First-principles data

compound & symmetry & case & functional & remark & result \\
\hline
ZnHgMg₂Te₄ & P3m1 & (112̄0) facet, d_slab = 6.7 Å & SG4 & doubtful: it includes the strain energy of another functional's geometry & E_surf 0.24 J m-2 \\
Pb₂CGe & R3m & (112̄0) facet, d_slab = 6.1 Å & r2SCAN meta-GGA & doubtful: it includes the strain energy of another functional's geometry & E_surf -0.12 J m-2 \\
Sn₂IrRhBa & P4/nmm & - & r2SCAN meta-GGA & - & mean density of states in a window of roughly ±0.4 eV centred on EF 0.637 states/eV per atom \\
Pd₃PtSr₂Si₄ & C222 & In incorporated on the Pd sublattice (4-fold site), 1 of 9 replaced & r2SCAN meta-GGA & - & unit-cell edge length a 6.050 Å; b lattice parameter 6.061 Å; unit cell dimension c 10.23 Å; average bond length at the dopant site (4 nearest neighbors) 2.646 Å; relative change in volume per atom 1.399 % \\
CdInGaO4 & Cm & F substituting for O (next to 2 Cd, 1 Ga and 1 In), 1 in 16 & r2SCAN meta-GGA & - & unit-cell edge length a 10.97 Å; b lattice parameter 6.197 Å; unit cell dimension c 6.389 Å; average bond length at the dopant site (4 nearest neighbors) 2.332 Å; relative change in volume per atom 1.903 % \\
YPtPdIn & F-43m & (110) surface, 11.8 Å film & DFT-LDA & - & mean density of states in a window of roughly ±0.2 eV centred on EF 0.550 states/eV per atom \\
CaMgAl & P-62m & (10-10) surface, 13.5 Å film & DFT (PBEsol) & - & work function Φ 3.13 eV \\
CsCl-type CuPd & - & As incorporated on the Pd sublattice, 1 of 16 replaced & HISS & doubtful & mean density of states in a window of roughly ±0.4 eV centred on EF 0.185 states/eV per atom \\
Al₂Fe₃Ti & P4/mmm & - & OFR2 & - & total magnetic moment per atom 0.23 μ_B/atom \\
Cd3SSe2 & P63mc & (10-10) surface, 3.7 Å film & HSEsol & doubtful: it includes the strain energy of another functional's geometry & E_surf 0.29 J m-2 \\
Ca2BiAs & P4/mmm & (110) surface, 5.0 Å film & r²SCAN+SOC & - & calculated energy gap 0.00 eV \\
Nb₄O₅ & P4₂/nmc & - & DFT (PBEsol) & - & mean density of states in a window of roughly ±0.4 eV centred on EF 0.310 states/eV per atom \\
α-GaCuO₂ & - & - & DFT-LDA & - & heat of formation -1.64 eV per atom \\
Pd7AlGe2 & I4/mmm & neutral Pd vacancy (11-fold site), 30-atom cell & OFR2 & - & mean density of states in a window of roughly ±0.4 eV centred on EF 0.324 states/eV per atom \\
TaNbW2 & Fm-3m & (110) surface, 6.8 Å film & r2SCAN meta-GGA & - & average nearest-neighbour interatomic distance 2.764 Å; slab thickness between the outermost nuclei 4.550 Å; smallest interatomic separation 2.746 Å \\
IrTiGe & P6̄m2 & (112̄0) facet, d_slab = 8.5 Å & HSE06 hybrid DFT & doubtful: it includes the strain energy of another functional's geometry & E_surf 2.23 J m-2 \\
AlCoMn₂ & F4̄3m & W incorporated on the Mn sublattice (next to 4 Co and 4 Mn), 1 of 16 replaced & r²SCAN+rVV10 & doubtful & substitution energy 0.82 eV \\
CaScCuSe3 & P21/m & - & r²SCAN+D3(BJ) & - & electron effective mass 0.50 m_e \\
MgAu4CuAl2 & R-3m & (10-10) surface, 6.4 Å film & DFT (PBEsol) & doubtful: the cells may differ in a second way, such as a distortion that only some of them made, so their differences needn't come from the stated change & E_surf 1.15 J m-2 \\
SnSiGe₂ & Pm & neutral Sn-on-Ge antisite defect (next to 3 Ge and 1 Sn), supercell of 32 atoms & HSE06 hybrid DFT & - & calculated HOMO-LUMO energy gap ΔEHL 0.139 eV \\
SnZrO3 & R-3 & sheet, 2 layers & DFT-LDA & - & VBM depth below vacuum 5.22 eV \\
PtCo₂W & I4̄m2 & (100) facet, d_slab = 9.1 Å & r²SCAN+rVV10 & - & total magnetic moment per atom 0.73 μ_B/atom \\
Zn₂Au₄LaMg & R3̄m & neutral vacant La site, supercell of 32 atoms & HISS & - & mean density of states in a window of roughly ±0.4 eV centred on EF 0.345 states/eV per atom \\
Al₇Ag₃ & C2/m & - & DFT (PBEsol) & - & compression modulus 95 GPa \\
ScPt2Zn & I-4m2 & - & DFT (PBEsol) & - & compression modulus 175 GPa \\
MnNi5Zn6 & Immm & - & PET-OMat-S (machine-learned potential) & - & wavenumber of the lowest-lying optical phonon at the Brillouin zone centre (negative if imaginary) 101.9 1/cm \\
TlSrSCl & R3m & - & r2SCAN meta-GGA & - & calculated largest gap near EF 3.133 eV; calculated HOMO-LUMO energy gap ΔEHL 3.133 eV \\
ZnHgS₂ & Pna2₁ & (010) facet, d_slab = 11.9 Å & HSE06 hybrid DFT & - & E_vac − E_CBM 4.16 eV \\
AgRuSc₂C & P4/mmm & Fe incorporated on the Ru sublattice, 1 of 6 replaced & DFT (PBEsol) & - & mean density of states in a window of roughly ±0.4 eV centred on EF 0.542 states/eV per atom; spin polarization near the Fermi level -1.62 %; net spin magnetization integrated over the cell 0.218 μ_B; highest spin magnetic moment among all atomic sites 0.277 μ_B \\
ZrPd3 & I4/mmm & - & SOGGA & - & Debye temperature (elastic) 367.7 K \\
Li2TlAsS4 & I-42m & (100) surface, 9.9 Å film & r²SCAN+SOC & - & VBM depth below vacuum 6.19 eV \\
Sn₂MgO₃ & Pmmn & nanosheet, 1 layer thick & r²SCAN+D3(BJ) & - & electron effective mass 0.78 m_e \\